Computed values

compound & theory & remark & result \\
\hline
bilayer of ZrCl$_2$ & r2SCAN+rVV10 & this method failed a lab check: normal stiffness & interlayer normal stiffness 58.7 GPa/nm \\
bilayer of RuOCl$_2$ & r2SCAN+rVV10 & this method failed a lab check: normal stiffness & interlayer normal stiffness 50.9 GPa/nm \\
bilayer PdSeO3 & r2SCAN+rVV10 & this method failed a lab check: normal stiffness & interlayer normal stiffness 93.3 GPa/nm \\
bilayer of SrThBr$_6$ & r2SCAN+rVV10 & this method failed a lab check: normal stiffness & interlayer normal stiffness 107.7 GPa/nm \\
bilayer of CaHCl & r2SCAN+rVV10 & this method failed a lab check: normal stiffness & interlayer normal stiffness 66.2 GPa/nm \\
bilayer of NbCrSe$_5$ & r2SCAN+rVV10 & - & interlayer normal stiffness 54.8 GPa/nm; shear-mode force constant per unit area 35.3 GPa/nm; van der Waals gap (nucleus to nucleus) 0.437 Å \\
bilayer of Mn$_2$SbTe$_2$ & r2SCAN+rVV10 & - & interlayer normal stiffness 56.7 GPa/nm; shear-mode force constant per unit area 14.1 GPa/nm; van der Waals gap (nucleus to nucleus) 3.051 Å \\
bilayer of SrCl$_2$O$_4$ & r2SCAN+rVV10 & this method failed a lab check: normal stiffness & interlayer normal stiffness 59.5 GPa/nm \\
bilayer of CrTe$_2$ & r2SCAN+rVV10 & - & interlayer normal stiffness 88.4 GPa/nm; shear-mode force constant per unit area 22.0 GPa/nm; van der Waals gap (nucleus to nucleus) 2.998 Å \\
bilayer of CuC$_6$N$_6$H$_4$O$_2$ & r2SCAN+rVV10 & this method failed a lab check: normal stiffness & interlayer normal stiffness 70.7 GPa/nm \\
bilayer Sn2Bi2Se5 & r2SCAN+rVV10 & - & interlayer normal stiffness 32.7 GPa/nm; shear-mode force constant per unit area 16.5 GPa/nm; van der Waals gap (nucleus to nucleus) 2.764 Å \\
bilayer Mg2Tl2Se5 & r2SCAN+rVV10 & - & interlayer normal stiffness 40.3 GPa/nm; shear-mode force constant per unit area 8.8 GPa/nm; van der Waals gap (nucleus to nucleus) 3.009 Å \\
bilayer of TaFe$_2$Te$_3$ & r2SCAN+rVV10 & - & interlayer normal stiffness 54.1 GPa/nm; shear-mode force constant per unit area 15.3 GPa/nm; van der Waals gap (nucleus to nucleus) 3.188 Å \\
bilayer of MoCdTeO$_6$ & r2SCAN+rVV10 & this method failed a lab check: normal stiffness & interlayer normal stiffness 116.6 GPa/nm \\
bilayer of TaTe$_4$Cl & r2SCAN+rVV10 & - & interlayer normal stiffness 48.7 GPa/nm; shear-mode force constant per unit area 15.5 GPa/nm; van der Waals gap (nucleus to nucleus) 2.047 Å \\
bilayer of NbNi$_2$Te$_3$ & r2SCAN+rVV10 & - & interlayer normal stiffness 55.3 GPa/nm; shear-mode force constant per unit area 14.6 GPa/nm; van der Waals gap (nucleus to nucleus) 3.117 Å \\
bilayer of GaSnTe & r2SCAN+rVV10 & - & interlayer normal stiffness 34.6 GPa/nm; shear-mode force constant per unit area 10.6 GPa/nm; van der Waals gap (nucleus to nucleus) 3.429 Å \\
bilayer of NbFeTe$_2$ & r2SCAN+rVV10 & - & interlayer normal stiffness 58.4 GPa/nm; shear-mode force constant per unit area 11.6 GPa/nm; van der Waals gap (nucleus to nucleus) 2.840 Å \\
bilayer of YSe$_3$ & r2SCAN+rVV10 & - & interlayer normal stiffness 62.4 GPa/nm; shear-mode force constant per unit area 14.5 GPa/nm; van der Waals gap (nucleus to nucleus) 3.533 Å \\
bilayer of Ta$_2$PdSe$_6$ & r2SCAN+rVV10 & - & interlayer normal stiffness 60.2 GPa/nm; shear-mode force constant per unit area 21.9 GPa/nm; van der Waals gap (nucleus to nucleus) 2.393 Å \\
bilayer of RhSe & r2SCAN+rVV10 & - & interlayer normal stiffness 75.2 GPa/nm; shear-mode force constant per unit area 40.5 GPa/nm; van der Waals gap (nucleus to nucleus) 2.146 Å \\